When the tetragonal YSc2InN4 (100) surface (I-4m2) (11.6 Å film) is calculated with HSE06 hybrid DFT, the ionization potential is 4.18 eV.
We ran DFT (PBEsol) on the (010) surface of ZrTiSi2 (Pmc21) (10.3 Å film) and found that its mean nearest-neighbor separation is 2.507 Å, its slab thickness between the outermost nuclei is 9.259 Å and its shortest interatomic contact is 2.375 Å.
We ran DFT (PBEsol) on a neutral Ge vacancy (next to 2 Ge and 2 Si) in Ge2Si7C (Cm) (30-atom cell) and found that its density of states within about 0.4 eV of the Fermi energy is 0.110 states/eV per atom.
When trigonal GaSb (P3m1) is calculated with DFT (PBE), the unit-cell parameter a is 4.383 Å and the lattice parameter c is 7.230 Å.
When monoclinic ordered Sn0.1Si0.4Ge0.5 (Cm) is calculated with PET-OMAD-S (machine-learned potential), the ΔE_f is 0.04 eV per atom.
When hexagonal CsTlMg2Cl6 (P-6m2) is calculated with DFT-LDA, the calculated energy gap is 4.23 eV.
We ran DFT (PBE) on a neutral interstitial Cu atom (Cu_i) in orthorhombic Hg4GaVO8 (F222) (28-atom cell, from the pure elements) (remark: doubtful: it includes the strain energy of another functional's geometry) and found that its E_f is 1.25 eV.
When a neutral Te-on-Se antisite defect (Te_Se) in a sheet of ordered ZrSSe0.5Te0.5 (36-atom cell, from the pure elements) is calculated with MACE-MPA-0 (machine-learned potential), the E_f is 0.60 eV.
When a Ni substitutional on Mg (Ni_Mg) in trigonal Mg2VBr6 (P-31m) (1 in 6) is calculated with DFT (PBEsol) (remark: doubtful: the moment doesn't fit the electron count, so bands are partly filled on this k-mesh), the net magnetic moment of the simulation cell (spin only) is 10.12 Bohr magnetons and the largest on-site spin moment is 2.503 Bohr magnetons.
When an In substitutional on Al (In_Al) (next to 8 Al, 1 Nb and 3 Ti) in monoclinic TiNbAl6 (C2/m) (1 in 18) is calculated with DFT (PBEsol), the density of states within about 0.4 eV of the Fermi energy is 0.323 states/eV per atom.
We ran r²SCAN+SOC on a Nb substitutional on vanadium (Nb_V) in orthorhombic VMoB4 (Pmmm) (1 in 4) and found that its energy of substitution is 0.14 eV.
When Ga2SeS (P-6m2) is calculated with PBE+D3(BJ), the unit-cell parameter a is 3.693 Å and the lattice parameter c is 15.70 Å.
We ran DFT (PBEsol) on WSiO4 (I41md) and found that its ΔE_f is -2.18 eV per atom.
When a 2D sheet of 1T-HfS2 (4 layers) is calculated with DFT-LDA, the ionization potential is 6.57 eV.
We ran DFT-LDA on Fe substituting for Ga (site 4 of 4) in Ga4Te3S (P1) (1 in 16) (remark: doubtful: the moment doesn't fit the electron count, so bands are partly filled on this k-mesh) and found that its net magnetic moment of the simulation cell (spin only) is 4.061 Bohr magnetons and its largest on-site spin moment is 2.941 Bohr magnetons.
When EuAg2Au3 (P6/mmm) is calculated with MACE-MPA-0 (machine-learned potential), the V/N is 21.7 Å3/atom.